Simulation summary

According to r2SCAN, intermetallic Pd5Pt3 in I-4m2 has a Pd 4d PDOS at EF (states/eV/Pd atom) of 1.37 and a Pt 5d PDOS at EF (states/eV/Pt atom) of 1.64. At the r2SCAN level, CaCo6Ge6 (calcium cobalt germanide) in Immm shows a Ca 3d PDOS at EF (states/eV/Ca atom) of 0.17, a Co 3d PDOS at EF (states/eV/Co atom) of 0.67, a Ge 4s PDOS at EF (states/eV/Ge atom) of 0.023 and a Ge 4p PDOS at EF (states/eV/Ge atom) of 0.16. At the r²SCAN+rVV10 level, Ag2InSnSe4 (silver indium tin selenide) in Pmn2_1 shows an Ag 4d PDOS at EF (states/eV/Ag atom) of 0.029, an In 5s PDOS at EF (states/eV/In atom) of 0.048, an In 5p PDOS at EF (states/eV/In atom) of 0.12, a Sn 5s PDOS at EF (states/eV/Sn atom) of 0.34, a Sn 5p PDOS at EF (states/eV/Sn atom) of 0.12 and a Se 4p PDOS at EF (states/eV/Se atom) of 0.20. At the r2SCAN level, ordered MgGa2.5Al0.5 in Pbam shows a Ga 4s PDOS at EF (states/eV/Ga atom) of 0.11, a Ga 4p PDOS at EF (states/eV/Ga atom) of 0.28 and an Al 3p PDOS at EF (states/eV/Al atom) of 0.24. At the r2SCAN level, Sr2Ni4Sb3As in P-4m2 shows a Sr 4d PDOS at EF (states/eV/Sr atom) of 0.36, a Ni 3d PDOS at EF (states/eV/Ni atom) of 0.71, a Sb 5s PDOS at EF (states/eV/Sb atom) of 0.039, a Sb 5p PDOS at EF (states/eV/Sb atom) of 0.44, an As 4s PDOS at EF (states/eV/As atom) of 0.084 and an As 4p PDOS at EF (states/eV/As atom) of 0.34. At the r2SCAN level, Ni4CdP3 in Imm2 shows a Ni 3d PDOS at EF (states/eV/Ni atom) of 0.45, a Cd 4d PDOS at EF (states/eV/Cd atom) of 0.017 and a P 3p PDOS at EF (states/eV/P atom) of 0.34. According to r2SCAN, intermetallic MgMnCu4Al2 in I4_1/amd has a Mn 3d PDOS at EF (states/eV/Mn atom) of 0.47, a Cu 3d PDOS at EF (states/eV/Cu atom) of 0.070 and an Al 3p PDOS at EF (states/eV/Al atom) of 0.36. According to r2SCAN, Y3RhIr2Ga2Sn in Amm2 has an Y 4d PDOS at EF (states/eV/Y atom) of 0.58, a Rh 4d PDOS at EF (states/eV/Rh atom) of 0.40, an Ir 5d PDOS at EF (states/eV/Ir atom) of 0.38, a Ga 4s PDOS at EF (states/eV/Ga atom) of 0.030, a Ga 4p PDOS at EF (states/eV/Ga atom) of 0.47 and a Sn 5s PDOS at EF (states/eV/Sn atom) of 0.033. According to r2SCAN, La2Pt3AuSn4 in P-4m2 has a La 5d PDOS at EF (states/eV/La atom) of 0.65, a La 4f PDOS at EF (states/eV/La atom) of 0.11, a Pt 5d PDOS at EF (states/eV/Pt atom) of 0.21, an Au 5d PDOS at EF (states/eV/Au atom) of 0.092, a Sn 5s PDOS at EF (states/eV/Sn atom) of 0.043 and a Sn 5p PDOS at EF (states/eV/Sn atom) of 0.32. According to r2SCAN, ZrPt8Al2 in Immm has a Zr 4d PDOS at EF (states/eV/Zr atom) of 0.37, a Pt 5d PDOS at EF (states/eV/Pt atom) of 0.50 and an Al 3p PDOS at EF (states/eV/Al atom) of 0.25. According to r2SCAN, MgRhIrSi (magnesium rhodium iridium silicide) in F-43m has a Rh 4d PDOS at EF (states/eV/Rh atom) of 0.54, an Ir 5d PDOS at EF (states/eV/Ir atom) of 0.40 and a Si 3p PDOS at EF (states/eV/Si atom) of 0.19. At the r2SCAN level, intermetallic Ce2IrIn8 in P4/mmm shows a Ce 5d PDOS at EF (states/eV/Ce atom) of 0.44, a Ce 4f PDOS at EF (states/eV/Ce atom) of 0.83, an Ir 5d PDOS at EF (states/eV/Ir atom) of 0.34, an In 5s PDOS at EF (states/eV/In atom) of 0.056 and an In 5p PDOS at EF (states/eV/In atom) of 0.22. According to r2SCAN, intermetallic Mg6PdAg3 in P2_1/m has a Pd 4d PDOS at EF (states/eV/Pd atom) of 0.12 and an Ag 4d PDOS at EF (states/eV/Ag atom) of 0.024. At the r²SCAN+rVV10 level, CrZrTe4 in P2/m shows a Cr 3d PDOS at EF (states/eV/Cr atom) of 0.29, a Zr 4d PDOS at EF (states/eV/Zr atom) of 0.23, a Te 5s PDOS at EF (states/eV/Te atom) of 0.007 and a Te 5p PDOS at EF (states/eV/Te atom) of 0.42. At the r2SCAN level, Ag6In2Al in C2/c shows an Ag 4d PDOS at EF (states/eV/Ag atom) of 0.051, an In 5s PDOS at EF (states/eV/In atom) of 0.16, an In 5p PDOS at EF (states/eV/In atom) of 0.40 and an Al 3p PDOS at EF (states/eV/Al atom) of 0.39. At the r2SCAN level, ScPd3Pt in C2/m shows a Sc 3d PDOS at EF (states/eV/Sc atom) of 0.34, a Pd 4d PDOS at EF (states/eV/Pd atom) of 0.40 and a Pt 5d PDOS at EF (states/eV/Pt atom) of 0.59. At the r2SCAN level, Sr2LaZn9 in R-3m shows a Sr 4d PDOS at EF (states/eV/Sr atom) of 0.81, a La 5d PDOS at EF (states/eV/La atom) of 1.02, a La 4f PDOS at EF (states/eV/La atom) of 0.15 and a Zn 3d PDOS at EF (states/eV/Zn atom) of 0.009. At the r2SCAN level, intermetallic Y5Al2Sn in I4/mcm shows an Y 4d PDOS at EF (states/eV/Y atom) of 0.80, an Al 3p PDOS at EF (states/eV/Al atom) of 0.26, a Sn 5s PDOS at EF (states/eV/Sn atom) of 0.005 and a Sn 5p PDOS at EF (states/eV/Sn atom) of 0.065. According to r2SCAN, intermetallic Li2AgIn in F-43m has an Ag 4d PDOS at EF (states/eV/Ag atom) of 0.058, an In 5s PDOS at EF (states/eV/In atom) of 0.055 and an In 5p PDOS at EF (states/eV/In atom) of 0.86. According to r2SCAN, intermetallic YAg2Al2 in P4/nmm has an Y 4d PDOS at EF (states/eV/Y atom) of 0.93, an Ag 4d PDOS at EF (states/eV/Ag atom) of 0.071 and an Al 3p PDOS at EF (states/eV/Al atom) of 0.46. According to r2SCAN, intermetallic La4Ni3Sn in Pmm2 has a La 5d PDOS at EF (states/eV/La atom) of 0.90, a La 4f PDOS at EF (states/eV/La atom) of 0.066, a Ni 3d PDOS at EF (states/eV/Ni atom) of 0.52, a Sn 5s PDOS at EF (states/eV/Sn atom) of 0.008 and a Sn 5p PDOS at EF (states/eV/Sn atom) of 0.20. According to r2SCAN, La2NiPtN in P4/mmm has a La 5d PDOS at EF (states/eV/La atom) of 0.64, a La 4f PDOS at EF (states/eV/La atom) of 0.093, a Ni 3d PDOS at EF (states/eV/Ni atom) of 0.83, a Pt 5d PDOS at EF (states/eV/Pt atom) of 0.13 and a N 2p PDOS at EF (states/eV/N atom) of 0.24. According to r2SCAN, Sc3CoSb2 (scandium cobalt antimonide) in Pnma has a Sc 3d PDOS at EF (states/eV/Sc atom) of 0.57, a Co 3d PDOS at EF (states/eV/Co atom) of 0.46, a Sb 5s PDOS at EF (states/eV/Sb atom) of 0.006 and a Sb 5p PDOS at EF (states/eV/Sb atom) of 0.090. At the r2SCAN level, V12WGe3 (vanadium tungsten germanide) in Pmmm shows a V 3d PDOS at EF (states/eV/V atom) of 1.16, a W 5d PDOS at EF (states/eV/W atom) of 0.25, a Ge 4s PDOS at EF (states/eV/Ge atom) of 0.017 and a Ge 4p PDOS at EF (states/eV/Ge atom) of 0.11.